DFT results

HSE06 hybrid DFT predicts that Ti$_{5}$In in P$\bar{6}$2m, No. 189 has a minimum optical phonon frequency ω$_{min}$ at the Γ point (imaginary modes negative) of 116.4 cm-1.
DFT (PBEsol) predicts that AlGa$_{3}$P$_{2}$Sb$_{2}$ in C2, No. 5 (-3% biaxial strain in the (100) plane) has a minimum optical phonon frequency ω$_{min}$ at the Γ point (imaginary modes negative) of 64.43 cm-1.